bare Ge(100), with buckled dimers (p(2×2)), etch step (*Ge)2(*GeI)GeI → the surface without it + GeI2(g) (GeI2 leaving, with its neighbour's I; once the site has reacted with 1 I2), 1.28 nm² cell; rev-vdW-DF2//r2SCAN+rVV10 (remark: r2SCAN+rVV10 missed its lab check on barriers; for the first to leave a perfect terrace; its electronic state is in doubt; the products lie above the transition state; the saddle covers only part of the step); overall barrier (largest rise from any state to a later one, desorption included): 3.34 eV
carbon-doped oxide (SiCOH) with one CH3 for every three Si (amorphous Si₃₀C₁₀O₅₅H₃₀ model), reaction Si-O + CH3OH → Si-OCH3 + H-O of one molecule with one Si-O bond, state: before adding the molecule, site: one bond picked for low ETS, r = 1.63 Å, attacked Si coordination: 4 O, leaving O coordination: 2 Si at 126° to the bond; r2SCAN+rVV10 (remark: the glass is a bond-switching model); Bader charge of the attacked Si: 3.26 e; Bader charge of the leaving O: -1.63 e
4H-carborundum, arsenic-phosphorus pair (As_Si–P_Si), 4H host, defect with charge 0 and Cs point-group symmetry; HSE06 at r2SCAN's lattice (remark: the structure may be metastable in r2SCAN); bond length P-C (the shortest at the defect): 1.673 Å
HfSiO4 (space group I41/amd), Gd on Si's site, in the growth that favours it most, with chemical potentials relative to the elements of -8.08 eV for Gd and -7.1 eV for Si; r2SCAN with HSE06 band edges + a polaron self-interaction correction (remark: not converged with the cell's size; the guest's 4f shell is frozen; not checked against measurements); formation energy with Fermi level at valence band top (charge 0): 5.76 eV
wurtzite gallium mononitride (space group P6₃mc), arsenic-iron pair (As_N–Fe_Ga), charge -1, spin 2, about C1 symmetry, nucleus: Ga with 4 N at 1.94 to 1.95 Å, 4.64 Å from the atom with the most spin; r2SCAN on HSE06 geometries; quadrupole coupling eQVzz/h of ⁶⁹Ga: 1.70 MHz; net spin on the atom (in its Voronoi cell): 0.010 electrons
borophosphosilicate glass with three B and two P to 14 Si (modelled as Si28B6P4O75), reaction Si-O + H2S → Si-SH + H-O of one molecule with one Si-O bond, at one 1.6 Å bond picked for a low product, with the attacked Si bonded to 4 O, and the leaving O to 1 B and 1 Si at an angle of 140° to the bond, in the product; r2SCAN+rVV10 (remark: the glass is a bond-switching model); distance from the attacked Si to the leaving O: 4.94 Å; distance from the attacked Si to the molecule's S: 2.10 Å; distance from the molecule's S to the transferred H: 3.72 Å; distance from the leaving O to the transferred H: 0.99 Å
Y-substituted InGaZnO₄ (R3m, 11.1% of the Zn sublattice, 1.4×10²¹ cm⁻³), host crystal with unmixed Ga and Zn layers at its undoped r2SCAN lattice constants, regularly spaced neutral dopants, without spin-orbit effects; r2SCAN (remark: the same calculation in HSE06 missed its lab check); rise of the absorption edge (undoped host with as many electrons in rigid bands): 1.350 eV; optical effective mass (undoped host with as many electrons in rigid bands): 0.467 m_e; unscreened plasma energy (undoped host with as many electrons in rigid bands): 2.01 eV
the gas-phase protolysis Ta(OH)Cl4 + H2O → Ta(OH)2Cl3 + HCl; ωB97X-D3(BJ); Ta-O distance (new bond in the first product): 1.85 Å; Ta-O Mayer bond order (new bond in the first product): 1.21; Hirshfeld charge on the Ta in the first product: 0.73 e; H-Cl distance (new bond in the second product): 1.28 Å; H-Cl Mayer bond order (new bond in the second product): 0.99
fluorinated monoclinic HfO2(-111), with 18.3 F per nm², recoil ejection of F from the surface, kick 50° from the outward normal at a random open azimuth to the F atom, which has 1 F-Hf bond to the surface and is outermost, 1.31 nm² cell at 0 K; RPBE on r2SCAN geometries (remark: not checked against measurements); frozen-atom removal energy (to take neutral F far away with every atom frozen): 6.79 eV
MgF₂ (magnesium difluoride) (space group P4₂/mnm), rutile type, tensile loading in the [001] direction, transverse and shear stresses relaxed; r2SCAN; Young's modulus (at small strain): 178 GPa
oxygen-assisted abstraction RhH(CO)₄* + O* → RhH(CO)₃* + CO₂* on Rh(111) precovered with 10.2 O per nm², lateral cell area: 1.57 nm²; rev-vdW-DF2 (remark: this method missed its lab check on clean surfaces' barriers; the barrier may be too high, as the path starts above the reactants' lowest state; the clean surface's cell may differ in width; the clean surface's value is doubtful); energy of the transition state less that on the clean surface, both relative to the gas: 3.35 eV
InGaZnO₄ (indium gallium zinc oxide) (space group P2/m), tungsten-zinc pair (W_In–Zn_Ga), Ga and Zn ordered in rows, charge 0, spin 1, on the In site with 6 O at a mean 2.19 Å, about Cs symmetry, nucleus: Ga with 5 O at 1.86 to 2.16 Å, 3.6 Å from the atom with the most spin; r2SCAN on HSE06 geometries (remark: sensitive to the k-mesh); quadrupole coupling eQVzz/h of ⁶⁹Ga: 14.3 MHz; net spin on the atom (in its Voronoi cell): 0.001 electrons
Ni interstitial impurity inside a free-standing octahedral (1T) SnS₂ monolayer; HSE06 (remark: the same atoms are lower as another defect; a charge between them is left out, and may be lower; such values missed their lab check); transition level above valence band (+2/0): 1.11 eV; transition level below conduction band (+2/0): 1.42 eV
monoclinic zirconium(IV) oxide, tellurium atom occupying an oxygen lattice site (Te_O), charge -1, spin 1/2, on the O site with 3 Zr at a mean 2.09 Å, about C1 symmetry, nucleus: Zr with 7 O at 2.06 to 2.26 Å, 3.22 Å from the atom with the most spin; DD-PBE0 on HSE06 geometries; net spin on the atom (in its Voronoi cell): 0.044 electrons
thermal ALD of Ir on Ir(100) using Ir(acac)3 and Si₂H₆, doses: 10 Pa for 2 s then 100 Pa for 10 s, with 5 s purges, acac: acetylacetonate; a mean-field microkinetic model on r2SCAN+rVV10//rev-vdW-DF2 (worse than guessing on published processes) (remark: this model missed its lab check; the model has no sink for the precursor's carbon, so any that stays limits growth; saturation is unsure, as dense layers rebuild the surface; no growth of Ir, with solid SiC favoured; that may be false, as this functional puts deposition too far uphill); net Ir growth per cycle (200 °C): 0.00 atoms/nm²
Cl diffusion along the coincidence interface of Cu(111) with β-Si3N4(0001), matched at 9:1 surface cells, rotated by 0°, Si3N4 strained by -0.3% and -0.3%; r2SCAN (remark: this method missed its lab check; an idealized interface; may depend on the cell's width); activation energy in the easiest direction minus the bulk's: 0.17 eV; activation energy in the easiest direction minus the bulk's, plus the segregation energy: -1.60 eV
bare monoclinic WO3(001), etch step Br2(g) → Br (on 1 O) + Br (on 1 W) (Br2 breaking its Br-Br bond), 1.08 nm² cell; r2SCAN+rVV10; Bader charge of the reacting W atom at the transition state: 3.09 e; Bader charge of the reacting O atom at the transition state: -0.87 e
aqueous H₂O₂ etch step on an oxidized Ge nitride surface (cluster GeF₃-NHGe(OH)₃, Ge-N bond broken, O-O bond kept), explicit solvation by 3 further H2O, 1 mol dm⁻³ etchant, by an associative mechanism; ωB97M-V/C-PCM//B3LYP-D4 (remark: this method missed its lab check; rough, as its top isn't a saddle); Gibbs energy barrier at 25 °C (largest rise from the reactants or any minimum reached first, even off the path): 51.1 kJ/mol; log10 of the Eyring rate per bond in s⁻¹ (25 °C, 1 mol/L of etchant): 3.8
single Mo adatom on monolayer h-BN under 3% of biaxial tension; transition-state theory on r2SCAN+rVV10 (remark: this method missed its lab check on barriers; a barrier under about 0.01 eV isn't resolved; the prefactor is assumed, and may be tenfold off; only a scale, as the barrier is under 3 kT); rate per path of hopping in the easiest direction (25 °C): 5.7e+12 s⁻¹; rate per path of hopping in the easiest direction (100 °C): 7.3e+12 s⁻¹; rate per path of hopping in the easiest direction (250 °C): 1e+13 s⁻¹; rate per path of hopping in the easiest direction (400 °C): 1.4e+13 s⁻¹
thermal ALD of Ni on Ni(111) from Ni(Me-amd)2, then H2O, doses: 10 Pa for 2 s then 100 Pa for 10 s, with 5 s purges, Me-amd: N,N'-dimethylacetamidinate; a mean-field microkinetic model on optB88-vdW//rev-vdW-DF2 (worse than guessing on published processes) (remark: this model missed its lab check; the model has no sink for the precursor's carbon, so any that stays limits growth; self-limited growth, with solid C favoured); net Ni growth per cycle (300 °C): 0.94 atoms/nm²
amorphous Ga-Zn oxide (Ga:Zn = 1:2), O atom (bonded to 1 Ga and 3 Zn at 1.87 to 2.15 Å) (the lower in coupling of 2 such), defect-free, quenched sample 5; r2SCAN with semicore states (remark: such values missed their lab check; a learned potential made the glass); quadrupole coupling C_Q of ¹⁷O: -3.46 MHz
alpha-TeO2 (space group P41212), interstitial Ag; DD-RSH-CAM (remark: a lower state may be missing; this method missed its lab check on levels); zero phonon line (electron capture at charge +2): 4.25 eV; relaxation energy (electron capture at charge +2): 1.42 eV; mean phonon energy (electron capture at charge +2): 53 meV; classical barrier to nonradiative capture (electron capture at charge +2): 1.41 eV; emission peak if radiative (electron capture at charge +2): 2.83 eV; emission width at 300 K (electron capture at charge +2): 0.74 eV
Ti2CN (space group I41/amd), Re on Ti's site, an ordered alloy; r2SCAN; Bader charge of Re: 1.34 e; magnetic moment of Re: 0 μB; relaxation volume: 0.1 Å³; shortest Re-C distance: 2.04 Å; shortest Re-N distance: 2.16 Å
PtAl₂ (platinum dialuminide) (space group Fm3̄m), interstitial phosphorus diffusion, stable configuration: substitutional P on the Pt sublattice plus the ejected Pt atom; r2SCAN + harmonic transition-state theory (remark: not checked against measurements; the lowest interstitial has a host atom off its site, which may take a high barrier to reach; in the undisturbed crystal it would dissolve less, bind to vacancies much more strongly and perhaps move faster; reaching this path from the most stable site may cost more); log10 of the diffusivity in m²/s (100 °C): -36.9; log10 of the diffusivity in m²/s (400 °C): -23.3; log10 of the diffusivity in m²/s (800 °C): -17.1; activation energy of diffusion (Arrhenius slope at 400 °C): 2.24 eV; log10 of the diffusion prefactor D0 in m²/s (400 °C): -6.5
initially bare α-Al2O3(0001), after replacing 2.9 O per nm² by S, reaction O(surface) + 1/2 S2(g) → S(surface) + 1/2 O2(g), A = 1.37 nm² per surface cell; HSE06//r2SCAN+rVV10 (remark: not checked against measurements; a rebuilt layer, which a real surface needn't reach); mean reaction energy (from zero up to this coverage): 2.20 eV
gaseous CrO2(OEt)2, name: diethoxodioxochromium; ωB97M-V//ωB97X-D3(BJ); O 2p share of the orbital emptied by vertical ionization: 79 %; C 2p share of the orbital emptied by vertical ionization: 12 %; H 1s share of the orbital emptied by vertical ionization: 6 %; root-mean-square radius of the orbital emptied by vertical ionization: 2.0 Å
the reaction AlH3(N(CH3)3)* → AlH2(N(CH3)3)* + H* on Al-terminated Al3Ti(110) precovered with 10.0 Cl per nm², 1.4 nm² cell; rev-vdW-DF2 (remark: this method missed its lab check on clean surfaces' barriers; the layer has a lower arrangement that the search missed; the surface itself rearranges; the layer rearranges into a higher form than its reference, and a lower one may exist; may include a further rebuilding of the surface; any barrier to entering the layer is left out; no saddle, and the path may rise further); energy of the proposed path's top relative to the gas-phase reactant: -0.71 eV
diamond cubic elemental silicon, platinum-selenium pair (Pt_Si–Se_Si), ground-state configuration in each charge state; HSE06 (remark: the spin is unsure); relaxation volume (charge 0): 1.8 Å³; slope of the formation energy with tensile biaxial strain in the (001) plane (charge 0, minimum over orientations): -55 meV/%; slope of the formation energy with tensile biaxial strain in the (001) plane (charge 0, maximum over orientations): 68 meV/%; slope of the formation energy with tensile strain under uniaxial stress along [110] (charge 0, minimum over orientations): -57 meV/%; slope of the formation energy with tensile strain under uniaxial stress along [110] (charge 0, maximum over orientations): 121 meV/%
CH3CCHC(CH2)O adsorbed on Al-terminated NiAl(100); optB88-vdW//rev-vdW-DF2 (remark: the same calculation in rev-vdW-DF2 missed its lab check); formation energy (against CH4(g), H2O(g) and H2(g)): 2.68 eV
Hf₀.₅Zr₀.₅O₂ in the polar orthorhombic phase (space group Pca2_1, No. 29) with uncompensated V_O on 1.56% of O sites, (001)-oriented film at 0% epitaxial strain, biaxial, one Hf₁₆Zr₁₆O₆₃ special quasirandom structure, uniform switching through the Pbcm phase, oxygen ions passing through the cation planes; r2SCAN+rVV10 (remark: not checked against measurements); switching barrier: 139.9 meV per formula unit; energy of the reversed state relative to the start, with the dopants left in place: -0.1 meV per formula unit; spontaneous polarization (half the charge switched along c): 66.4 μC/cm²
polar o-phase (Pca21) ZrO₂ (001) layer between two grounded Ni-terminated NiSi₂ (001) contacts, ferroelectric: 8 cation layers, single domain, electrodes: fluorite-type NiSi₂ strained to the ferroelectric, interfaces: abrupt, polarization reference: cubic fluorite; r2SCAN+rVV10 (remark: the same calculation in HSE06 missed its lab check; the electrode is strained by up to 5.8%); electron barrier (interface that the polarization points toward): 2.80 eV; hole barrier (interface that the polarization points toward): 1.59 eV
the product complex of the gas-phase ligand exchange WH3F3 + SiH4 → WH4F2 + SiH3F, singlet; ωB97X-D3(BJ); Si-F distance (bond that the reaction forms): 1.66 Å; Si-F Mayer bond order (bond that the reaction forms): 0.85